First-principles data

## MoFe2Pt3 [P4/mmm], (110) surface, 3.8 Å film
PBEsol+SOC results
WF: 5.03 eV

## Y5PtZn4 [P4/mmm], (101) surface, 10.4 Å film
PBEsol results
WF: 3.40 eV

## NiSe (nickel(II) selenide) [P-3m1], nanosheet, 1L
rVV10 results
WF: 4.87 eV

## PtPdTe4, (110) film, about 12 Å thick (on the ordered crystal's own axes), with S for the outermost Te
r2SCAN results
WF: 4.96 eV

## Hf4AuSnN2 [P-6m2], (11-20)-oriented surface, 4.8 Å thick
PBEsol results
WF: 3.60 eV

## BaMg2Ge2, (100) surface slab, around 9 angstroms thick, outermost magnesium swapped out for cadmium
optB86b-vdW results
WF: 3.52 eV

## Ta2W2C3Si [C2/m], (010)-oriented surface, 4.6 Å thick
r2SCAN results
WF: 4.55 eV

## Sc3MnAl3Si2 [P-62m], (10-10)-oriented surface, 22.8 Å thick
HSE06 results
remark: not the ground state
WF: 3.26 eV

## BaLa5Sb6 [C2/m], (010)-oriented surface, 6.9 Å thick
r2SCAN results
WF: 3.79 eV

## HfTi2VSe8, iodine at the selenium position (next to 1 Hf and 2 Ti) in a sheet, 1 out of 16
N12 results
remark: doubtful
WF: 5.15 eV

## Mg2AuSn [P4/mmm], (110)-oriented surface, 13.8 Å thick
r2SCAN results
WF: 3.90 eV

## RhCu5 [R32], (10-10)-oriented surface, 3.8 Å thick
PBEsol results
WF: 4.70 eV